trigonal InAl$_2$P$_3$ (P3m1, trigonal), cadmium dopant on an indium site, -2.4% biaxial strain in the (0001) plane (cubic {111}), 1 in 4 substituted | GGA-PBEsol (remark: doubtful) | substitution energy 0.71 eV
cubic PrPt$_4$In (F-43m, cubic), lead dopant on an indium site, 1/4 substitution | PET-OMat-S (machine-learned potential) | substitution energy 0.63 eV
trigonal In$_2$GaAs$_2$Sb (P3m1, trigonal), mercury dopant on a gallium site, 1/4 substitution | r2SCAN+D4 (remark: doubtful: it includes the strain energy of another functional's geometry) | substitution energy 0.91 eV
ThCr2Si2-type BaPd2As2 (I4/mmm), Y substituting for Ba, 1 in 5 | GGA-PBEsol | substitution energy -0.19 eV
MgZn3O4 (P3m1), P substituting for O (site 2 of 4), 1 in 16 | SevenNet-0+D3(BJ) (machine-learned potential) | substitution energy 4.34 eV
orthorhombic Ta$_2$NbWAl$_{12}$ (Pmmm, orthorhombic), cadmium dopant on an aluminum site (site 1 of 6), 1/24 substitution | GGA-PBE (remark: doubtful: it includes the strain energy of another functional's geometry) | substitution energy 0.68 eV
tetragonal MgAg$_6$Zn (P4/mmm, tetragonal), cadmium dopant on a magnesium site, 1/4 substitution | DFT-LDA (remark: doubtful: it includes the strain energy of another functional's geometry) | substitution energy 0.55 eV
monoclinic KH$_2$PO$_3$Te (Cm, monoclinic), arsenic dopant on a phosphorus site, 1/4 substitution | MS2 (remark: doubtful: it includes the strain energy of another functional's geometry) | substitution energy 2.39 eV